| compound | space group | theory | magnetization M [μB/atom] |
|---|---|---|---|
| Cs$_{3}$TlS$_{2}$O$_{8}$ | Pmn2$_{1}$, #31 | DFT (r2SCAN) | 0.00 |